Simulation summary

diffusive transport of titanium along the Σ3[1-10](111) symmetric tilt GB in tungsten (bcc)
functional: DFT-r2SCAN
remark: this method missed its lab check
segregation energy from its most stable site in bulk W (negative if bound): 0.07 eV